Simulation summary

| compound | theory | remark | result |
|---|---|---|---|
| the gas-phase addition MoO2Br2 + H2S → MoO(OH)(SH)Br2 | ωB97X-D3(BJ) | - | Hirshfeld (stockholder) charge of molybdenum in the product 0.78 e |
| the gas-phase insertion MoO2Cl2 + SiHCl → MoO2(SiHCl2)Cl | ωB97X-D3(BJ) | a species has a lower, rearranged form | Hirshfeld (stockholder) charge of molybdenum in the product 0.77 e; Hirshfeld (stockholder) charge of silicon in the product 0.22 e |